When B on Si's site with added H near the interface of pseudomorphic Si0.75Ge0.25 on Si(001) (7.5 Å from interface 1 on the Si side) is calculated with HISS (remark: one site in one model; shallow levels aren't counted), the defect charge q stable over the whole Si0.75Ge0.25 bandgap is 0.00 e.

We ran DFT-HSE06 on a Si dangling bond (backed by three Si) with N in place of the Si near the interface of SiO2 on Si0.75Ge0.25(001) strained to Si (located in Si0.75Ge0.25, interface 2 at a distance of 0.8 Å) (remark: one site in one model; shallow levels aren't counted) and found that its defect charge q stable over the whole Si0.75Ge0.25 bandgap is 0.00 e.